* bare copper(111), reaction Ru(dmbd)(CO)3 → Ru(dmbd)(CO)2* + CO* (Ru(dmbd)(CO)3 = tricarbonyl(2,3-dimethylbutadiene)ruthenium) at a full inhibitor layer of 3-hexyne (bound by hexyne → C6H9* + ½ H2; 2.7 per nm²), less one molecule per cell,, cell footprint 1.48 nm²: r²SCAN+rVV10 (remark: not checked against measurements; the inhibitors move aside, over an unknown barrier; the top may be a constrained point on the way into the layer) transition-state energy (relative to the separated reactants) 0.07 eV
* amorphous TiO2 with 4.1 OH per nm², reaction O-H* + Ti(NMe2)4 → O-Ti(NMe2)3* + HNMe2 (Ti(NMe2)4 = tetrakis(dimethylamido)titanium) at a full inhibitor layer of aniline (bound by aniline + OH* → C6H6N* + H2O; 2.7 per nm²), less one molecule per cell,, 1.46 nm² cell: rev-vdW-DF2//r²SCAN+rVV10 (remark: not checked against measurements; one patch of a glass that a learned potential made) transition-state energy (relative to the separated reactants) -0.53 eV, activation barrier (from the adsorbed state) 0.69 eV, reaction energy (from the separated reactants to the adsorbed products) -2.26 eV, reaction energy (from the separated reactants to the separated products) -1.99 eV
* amorphous HfO2 with 6.7 OH per nm², reaction OH* + Hhfac → hfac* + H2O (Hhfac = hexafluoroacetylacetone (enol)), 1.19 nm² cell: ωB97M-V//r²SCAN+rVV10 (remark: r2SCAN+rVV10 missed its lab check on barriers; one patch of a glass that a learned potential made) transition-state energy (relative to the separated reactants) -1.45 eV, largest barrier from a minimum on the path itself 0.11 eV
* amorphous Si3N4 with 4.3 NH2 and 4.3 NH per nm², reaction [C5H7O2]* + Hf(MeCp)2Me2 → Me* + [C5H7O2]Hf(MeCp)2Me (Hf(MeCp)2Me2 = dimethylbis(methylcyclopentadienyl)hafnium) at a full inhibitor layer of acetylacetone (enol) (bound by Hacac + NH2* → C5H7O2* + NH3; 3.4 per nm²), less one molecule per cell,, 1.16 nm² cell: r²SCAN+rVV10 (remark: not checked against measurements; from a constrained structure, not a true saddle; its edge-sharing tetrahedra may be unusually reactive; one patch of a glass that a learned potential made; the slab has a lower form) transition-state energy (relative to the separated reactants) 3.25 eV, activation barrier (from the adsorbed state) 4.15 eV
* amorphous SiO$_2$ with 4.1 OH/nm², reaction [CHO2]* + HfCl4 → Cl* + [CHO2]HfCl3 at a full inhibitor layer of HCOOH (bound by HCOOH + OH* → CHO2* + H2O; 4.1 per nm²), less one molecule per cell,, cell footprint 1.45 nm²: HSE06-D3(BJ)//r²SCAN+rVV10 (remark: not checked against measurements; an unconfirmed saddle; one patch of a glass that a learned potential made; the slab has a lower form) transition-state energy (relative to the separated reactants) -0.31 eV, activation barrier (from the adsorbed state) 0.77 eV
* bare ruthenium(0001), reaction [C2H3O2]* + MoO2Cl2 → Cl* + [C2H3O2]MoO2Cl* at a full inhibitor layer of acetic acid (bound by AcOH → C2H3O2* + ½ H2; 7.6 per nm²), cell footprint 1.57 nm²: rev-vdW-DF2//r²SCAN+rVV10 (remark: not checked against measurements; a lower path may exist; an unconfirmed saddle) transition-state energy (relative to the separated reactants) 1.12 eV
* bare TiN(100), reaction C4H9S* + H2O → BuSH + OH* at a full inhibitor layer of butanethiol (bound by BuSH → C4H9S* + ½ H2; 5.6 per nm²), 1.78 nm² cell: r²SCAN+rVV10 (remark: this method missed its lab check on layers' densities and losses) transition-state energy (relative to the separated reactants) -0.68 eV, reaction energy (from the separated reactants to the adsorbed products) -0.81 eV, reaction energy (from the separated reactants to the separated products) 0.12 eV, reaction energy (from the separated reactants to the separated products, with the surface annealed) -0.05 eV, desorption energy of the gaseous product 0.93 eV
* borosilicate glass with four B to 15 Si (modelled as Si30B8O72), reaction B-O + NH3 → B-NH2 + H-O of one molecule with one B-O bond, lowest found in a search over such bonds: PBE0-D3(BJ) on r²SCAN+rVV10 geometries (remark: barely checked against measurements; the glass is a bond-switching model; probably about 0.2 eV too low, to judge by coupled cluster on molecules) transition-state energy (relative to the free gas and the empty glass) 0.32 eV
* amorphous Al$_2$O$_3$ with 7.2 OH/nm², reaction O-H* + Hf(NMe2)4 → O-Hf(NMe2)3* + HNMe2 (Hf(NMe2)4 = tetrakis(dimethylamido)hafnium) at a full inhibitor layer of acetic acid (bound by AcOH + OH* → C2H3O2* + H2O; 5.4 per nm²), cell footprint 1.11 nm²: optB88-vdW//r²SCAN+rVV10 (remark: not checked against measurements; one patch of a glass that a learned potential made; the reference layer relaxed to a lower form; the slab has a lower form) transition-state energy (relative to the separated reactants) 0.88 eV, activation barrier (from the adsorbed state) 2.12 eV
* hydroxylated monoclinic ZrO2(-111), with 4.5 bridging OH per nm², reaction O-H* + HfCp(NMe2)3 → O-Hf(NMe2)3* + CpH (HfCp(NMe2)3 = (cyclopentadienyl)tris(dimethylamido)hafnium), 1.33 nm² cell: ωB97M-V//r²SCAN+rVV10 (remark: r2SCAN+rVV10 missed its lab check on barriers; other bonds change too) transition-state energy (relative to the separated reactants) -0.85 eV
* bare tungsten(110), reaction Mo(C6H6)2 → Mo(C6H6)* + C6H6* at a full inhibitor layer of butanethiol (bound by BuSH → C4H9* + S* + ½ H2; 2.7 per nm²), cell footprint 1.48 nm²: rev-vdW-DF2//r²SCAN+rVV10 (remark: not checked against measurements; a structure isn't fully relaxed; from a constrained structure, not a true saddle; the inhibitors move aside, over an unknown barrier) transition-state energy (relative to the separated reactants) 1.43 eV, shift of the transition-state energy by the inhibitor (inhibited less uninhibited surface, each at its best site) 4.55 eV
* BPSG with an atomic ratio B:P:Si = 3:2:14 (modeled as Si$_{28}$B$_6$P$_4$O$_{75}$), reaction Si-O + HF → Si-F + H-O of one molecule with one Si-O bond, local geometry of one site selected for a low transition state: Si–O 1.6 Å, Si–O–Si 138°, 4 O nearest neighbours at the attacked Si, 2 Si at the leaving O: rev-vdW-DF2 on r²SCAN+rVV10 geometries (remark: barely checked against measurements; the glass is a bond-switching model; probably about 0.2 eV too low, to judge by coupled cluster on molecules; the highest of 2 saddles) transition-state energy (relative to the free gas and the empty glass) 0.62 eV, activation barrier (from the molecule's lowest state beside the bond) 0.86 eV
* bare C54-TiSi2(001), reaction [C5H7O2]* + Hf(NMe2)4 → NMe2* + [C5H7O2]Hf(NMe2)3* (Hf(NMe2)4 = tetrakis(dimethylamido)hafnium) at a full inhibitor layer of acetylacetone (enol) (bound by Hacac → C5H7O2* + H*; 2.6 per nm²), 1.57 nm² cell: optB88-vdW//r²SCAN+rVV10 (remark: not checked against measurements; from a constrained structure, not a true saddle; the slab has a lower form) transition-state energy (relative to the separated reactants) 1.24 eV, activation barrier (from the adsorbed state) 2.00 eV
* bare molybdenum(110), reaction MoCl5 → MoCl4* + Cl* at a full inhibitor layer of butylamine (bound by BuNH2 → C4H10N* + ½ H2; 5.9 per nm²), less one molecule per cell,, cell footprint 1.54 nm²: r²SCAN+rVV10 (remark: not checked against measurements; the top may be a constrained point on the way into the layer) transition-state energy (relative to the separated reactants) -1.49 eV
* porous OSG (SiCOH) with CH3/Si = 2/3 (Si$_{27}$C$_{18}$O$_{45}$H$_{54}$ cell), reaction Si-O + H2 → Si-H + H-O of one molecule with one Si-O bond, for one 1.62 Å Si–O bond selected for low transition-state energy, attacked Si coordinated by 3 O and 1 C, leaving O by 2 Si, Si–O–Si angle 136°: rev-vdW-DF2 on r²SCAN+rVV10 geometries (remark: barely checked against measurements; the glass is a bond-switching model; probably about 0.2 eV too low, to judge by coupled cluster on molecules) transition-state energy (relative to the free gas and the empty glass) 2.41 eV, activation barrier (from the molecule's lowest state beside the bond) 2.52 eV
* amorphous Si$_2$N$_2$O surface terminated with 1.7 NH$_2$, 3.4 OH and 3.4 NH groups per nm², reaction N-H* + MoF6 → N-MoF5* + HF, cell footprint 1.18 nm²: r²SCAN+rVV10 (remark: this method missed its lab check on barriers; its edge-sharing tetrahedra may be unusually reactive; one patch of a glass that a learned potential made; the slab has a lower form) transition-state energy (relative to the separated reactants) -0.19 eV
* amorphous phosphosilicate with a 1:8 phosphorus-to-silicon atom ratio (represented by Si$_{32}$P$_4$O$_{74}$), reaction P=O + HF → P(F)-OH of one molecule with one P=O bond, mean value for 3 representative bonds: r²SCAN on r²SCAN+rVV10 geometries (remark: barely checked against measurements; the glass is a bond-switching model; probably about 0.2 eV too low, to judge by coupled cluster on molecules) transition-state energy (relative to the free gas and the empty glass) 0.66 eV, activation barrier (from the molecule's lowest state beside the bond) 1.24 eV
* clean (110) surface of NiAl, reaction MoO2Cl2 → MoO2Cl* + Cl*, cell footprint 0.92 nm²: optB88-vdW//r²SCAN+rVV10 (remark: r2SCAN+rVV10 missed its lab check on barriers; a higher saddle may lie on the way) transition-state energy (relative to the separated reactants) -2.31 eV
* hydrogenated amorphous silicon carbide (SiC:H) with 42% H (modelled as Si40C44H60), reaction Si-CH3 + HCl → Si-Cl + CH4 of one molecule with one Si-CH3 bond, at one 1.88 Å bond picked for a low transition state and as typical, with the attacked Si bonded to 4 C, and the leaving C to 3 H and 1 Si at angles of 106°, 108° and 120° to the bond: r²SCAN on r²SCAN+rVV10 geometries (remark: barely checked against measurements; the glass is a bond-switching model; probably about 0.2 eV too low, to judge by coupled cluster on molecules; a higher saddle may lie on the way) transition-state energy (relative to the free gas and the empty glass) 1.48 eV, activation barrier (from the molecule's lowest state beside the bond) 0.90 eV
* a-SiN:H with 20 at.% H (Si$_{44}$N$_{62}$H$_{26}$ model), reaction Si-N + H2 → Si-H + H-N of one molecule with one Si-N bond, a single typical 1.71 Å bond between the attacked Si (bound to 4 N) and the leaving N (bound to 3 Si, angles to the bond 117° and 126°): r²SCAN on r²SCAN+rVV10 geometries (remark: barely checked against measurements; the glass is a bond-switching model; probably about 0.2 eV too low, to judge by coupled cluster on molecules; the attacked bond doesn't fully break) transition-state energy (relative to the free gas and the empty glass) 2.73 eV, activation barrier (from the molecule's lowest state beside the bond) 2.53 eV
* a-SiBCN containing 8 at.% H (Si$_{28}$B$_{24}$N$_{54}$C$_8$H$_{10}$ cell), reaction Si-N + HF → Si-F + H-N of one molecule with one Si-N bond, mean value for 2 representative bonds: r²SCAN on r²SCAN+rVV10 geometries (remark: barely checked against measurements; the glass is a bond-switching model; this glass's gap and easiest reactions may be those of defects; probably about 0.2 eV too low, to judge by coupled cluster on molecules; many such bonds gave no path; the molecule may have easier ways to react; at some sites the attacked bond doesn't fully break) transition-state energy (relative to the free gas and the empty glass) 1.00 eV, activation barrier (from the molecule's lowest state beside the bond) 1.03 eV